DFT results

crystal; symmetry; system; functional; ionization energy [eV]
AsGa3PSb; Cm; (010) facet, 4.1 Å film; DFT (PBE); 5.16